{"formula": "tetragonal LuSi2NbO8", "sg": "I-4m2", "case": "biaxially strained by +1.5% in the (001) plane", "xc": "DFT-LDA", "volume per atom [Å3/atom]": 10.8}